{"compound": "ZrN", "space_group": "P63/mmc", "system": "(10-10) surface, 8.2 Å film", "method": "LDA", "surface energy γ [J m⁻²]": 2.60}